1. Sn(NMe2)4 adsorbed on amorphous HfO2 with 6.7 OH per nm², adsorbed without dissociation, 0.84/nm²: r2SCAN+rVV10 (remark: one small patch, and a learned potential made the glass; at best metastable, as a reacted form is lower in r2SCAN+rVV10; a bond of the surface opens) deformation energy of the surface 1.17 eV, deformation energy of the adsorbate 1.15 eV, interaction energy of the deformed adsorbate and surface -4.25 eV, nonlocal dispersion term of the adsorption energy -0.69 eV
2. PH$_{3}$ on the Si(100)-(2×1):H surface, one H on every dimer atom, adsorbed without dissociation, 0.85/nm²: r2SCAN+rVV10 deformation energy of the surface 0.01 eV, deformation energy of the adsorbate 0.00 eV, interaction energy of the deformed adsorbate and surface -0.21 eV, nonlocal dispersion term of the adsorption energy -0.15 eV, zero-point energy change on adsorption 0.04 eV, highest harmonic wavenumber of the adsorbate 2406 cm-1